DFT results

compound  symmetry  functional  result
Ti4N5  I4/m  r²SCAN, harmonic  lowest zone-center optical phonon frequency from r2SCAN (imaginary modes shown as negative) 92 cm⁻¹; maximum Γ-point phonon frequency ω_max (r²SCAN, no non-analytic term correction) 640 cm⁻¹; r2SCAN frequency of the softest cell-doubling mode (imaginary shown as negative) 84 cm⁻¹; wavenumber of the largest imaginary mode at the r²SCAN level (written as negative, 0 if absent) 0 cm⁻¹; maximum phonon energy ħω_max (r²SCAN) 718 cm⁻¹; avg. phonon freq. (DFT, r2SCAN) 407 cm⁻¹
Hf3ZrN  Pm, #6  r²SCAN  volume 18.7 Å^3/atom